When TaW7 (Im-3m, no. 229) (spin-orbit: if heavy) is calculated with Ziman's formula (on r2SCAN's electron-phonon coupling, with PBEsol's spin-orbit correction), the (1/ρ)(dρ/dT) of the phonon-limited resistivity at room temperature in r2SCAN with any SOC correction is 0.369 % per K.

We ran HSE06 with spin-orbit coupling on wurtz-stannite AgCd2GaS4 and found that its difference between the direct and fundamental band gaps (HSE06+SOC) is 0.00 eV and its SOC-induced band gap narrowing (HSE06) is 0.01 eV.

We ran Boltzmann equation in r2SCAN+rVV10 on HgIn2GeAs4 (I-42m, no. 121) (remark: without scattering by electrons; metallic, and in good metals electrons carry most of the heat; the lattice part leaves out scattering by electrons, so may be too high) and found that its κph anisotropy ratio (max/min, 300 K, r2SCAN-BTE) is 1.05, its minimum principal component of κph(300 K) from the BTE at the r²SCAN level is 3.40 W/(m K) and its isotropically averaged lattice contribution to the thermal conductivity at room temperature (vdW-corrected r2SCAN) is 3.52 W/(m K).

When the Al8SiO14(110) surface (Pmc2_1, no. 26) is calculated with r2SCAN+rVV10, the surface energy per unit area is 2.09 J/m².

We ran r2SCAN, harmonic on Ga2TeSe2 (Cc, no. 9) and found that its softest optical mode frequency at the Γ point (r2SCAN, negative for an unstable mode) is 52 1/cm, its r2SCAN wavenumber of the highest optical mode at Γ excluding the non-analytical term is 249 1/cm, its lowest r2SCAN phonon frequency at zone-boundary points q = G/2 (negative if imaginary) is 36 1/cm, its frequency of the most unstable phonon mode from r2SCAN (negative, or 0 if all modes are stable) is 0 1/cm, its highest r2SCAN phonon frequency is 260 1/cm and its avg. phonon freq. (DFT, r2SCAN) is 146 1/cm.

We ran r2SCAN+D4 on gray arsenic and found that its net spin moment is 0.00 μB per atom.

When K3AuO (Pm-3m) is calculated with DFT-r2SCAN, the density is 3.85 g cm⁻³, the formation energy with respect to competing phases is 12 meV/atom and the E_coh per atom is 2.59 eV/atom.

When the (150) surface of Hf2ZnN (Cmcm) is calculated with r2SCAN+rVV10, the surface energy per unit area is 2.01 J/m².

We ran DFT-PBEsol on SrCuBi (P63/mmc) and found that its shear elastic modulus is 31 GPa and its Young's modulus (Y) is 76 GPa.

When Mn2AlCr3S8 (R-3m, no. 166) is calculated with DFT-r2SCAN, the net spin moment is 0.00 μB per atom.

When K2Bi8Se13 (C2/m, no. 12) is calculated with r2SCAN+rVV10, the ΔHf is -0.61 eV/atom.

When BaSc2(SeO3)4 (P-1, no. 2) is calculated with r2SCANh, the volume per atom is 15.8 Å^3/atom.

When MgNi4O8 (R-3m) is calculated with r2SCAN+DMFT at 600 K with no U on the anions, the photon energy at which an insulator's DMFT absorption coefficient reaches 5 μm⁻¹ is 1.7 eV, the DMFT-calculated solar absorptivity of the insulator at a film thickness of 200 nm is 64 %, the optical absorption coefficient α at λ = 633 nm (DMFT) is 13.8 per μm and the R(633 nm) from DMFT is 36 %.

When Ba2CrO4 (P2_1/c, no. 14) is calculated with r2SCAN+U, the density is 5.44 g cm⁻³ and the formation energy with respect to competing phases is -24 meV/atom.

We ran rev-vdW-DF2 on Sr2Ga2I (P6_3/mmc, no. 194) and found that its computed electronic band gap is 0.00 eV.

We ran DFT-r2SCAN on RhPdSn (Pnma) and found that its ΔHf is -0.46 eV/atom.

When the Sc6Se5(10-1) surface (C2/m, no. 12) is calculated with DFT-r2SCAN, the surface energy per unit area is 0.46 J/m².

When β-gallium mononitride (carriers: electrons) is calculated with PBEsol, with the gap widened to HSE06's, the electronic dielectric constant with a scissor shift to the HSE06 band gap is 5.2 and the static permittivity εs (HSE06-corrected band gap) is 9.9.

We ran DFT-HSE06 on Cd6FeO8 (I4/mmm, no. 139) and found that its computed electronic band gap is 1.38 eV.

We ran r2SCAN with the coupling to phonons on La2Ni5B4 (C2/m, no. 12) and found that its r2SCAN electronic specific heat coefficient γ, including any spin-orbit correction is 15.06 mJ/(mol K²).

When Zr2Cd3 (I4/mmm) (spin-orbit: if heavy) is calculated with anisotropic Eliashberg theory in r2SCAN, the superconducting transition temperature from anisotropic Eliashberg theory in r2SCAN, including any correction for spin-orbit coupling is 2.8 K.

We ran DFT-r2SCAN on the SrMg5Sn2(010) surface (Immm, no. 71) and found that its WF is 3.14 eV.

When LiAgGa2S4 (I-4) (temperature: 300, mass of: Li, mass: 63.5) is calculated with Boltzmann equation in r2SCAN, with Li's mass set to 63.5, the directionally averaged κL at room temperature from the r2SCAN phonon BTE with one element's mass altered is 3.01 W/(m K), the r2SCAN Boltzmann-transport lattice thermal conductivity κl along the best-conducting direction at room temperature after mass substitution on one element is 3.10 W/(m K), the smallest principal component of the lattice thermal conductivity tensor at room temperature from the Boltzmann transport equation with r²SCAN and a modified mass for one element is 2.82 W/(m K), the lattice thermal conductivity anisotropy κ_max/κ_min at room temperature with one element's mass changed (BTE, r2SCAN) is 1.10, the r2SCAN BTE isotope-pure κph at room temperature, averaged over directions, with one element assigned a different mass is 3.04 W/(m K) and the mean relative phonon linewidth at room temperature (BTE, r2SCAN, one element's mass changed) is 2.12 %.

When BaGa(BO3)F2 (P-62c, no. 190) is calculated with DFT-r2SCAN, the density is 5.08 g cm⁻³, the formation energy with respect to competing phases is -17 meV/atom and the E_coh per atom is 5.73 eV/atom.

We ran r2SCAN, for the best-conducting or the mean polarisation on FeCo7 (Im-3m, no. 229) (remark: above a zero of ε1 at 2.00 eV that is too damped to count) and found that its lowest plasmon energy (best-conducting or mean polarization) is 15.41 eV.

When the LiY2AlO(001) surface (P4/mmm, no. 123) is calculated with DFT-r2SCAN, the surface energy per unit area is 1.28 J/m².

We ran DFT-r2SCAN on Ta3Cu2 (I4/mmm) and found that its bulk modulus B is 195 GPa.

We ran r2SCAN+rVV10 on MgCdTeSe (R3m, no. 160) and found that its bulk modulus B is 45 GPa.

When diindium pentatelluride (C2/m, no. 12) is calculated with DFT-HSE06, the computed smallest direct band-gap energy Eg,dir is 1.59 eV.

When Ru2Ir (Cmcm, no. 63) is calculated with DFT-r2SCAN, the ΔHf is -0.06 eV/atom.

We ran HSE06 with independent particles, at long wavelengths on Ca3SbBO3 (P6_3/mmc, no. 194) (wavelength: 589) and found that its static refractive index (HSE06, independent-particle approximation) is 2.22 and its long-wavelength birefringence in the independent-particle approximation with HSE06 bands is 0.044.

When Bi2TeS2 (R3m, no. 160) is calculated with HSE06+D3, the ΔHf is -0.35 eV/atom.